According to transition-state theory on rev-vdW-DF2//r2SCAN+rVV10 (no better than guessing on published processes), the initial uptake of WCl5 after the inhibitor (dimethylamino)trimethylsilane (100 Pa; a full layer wherever it stays) on bare W(110) versus amorphous Si$_{3}$N$_{4}$ with surface densities of 4.3 nm⁻² NH$_{2}$ and 4.3 nm⁻² NH (gas-phase precursor at a pressure of 10 Pa) (remark: this method missed its lab check on sticking probabilities; first steps on ideal surfaces, not a film's selectivity; one patch of a glass that a learned potential made; the slab has a lower form; this approach missed its lab check on selectivity; uptake on W(110) may be too high) has a log10 of the uptake rate on W(110) over that on Si3N4 (250 °C) of 0.0, a log10 of the uptake rate on W(110) over that on Si3N4 (400 °C) of 0.0 and a log10 of the uptake rate on W(110) over that on Si3N4 (550 °C) of 0.0.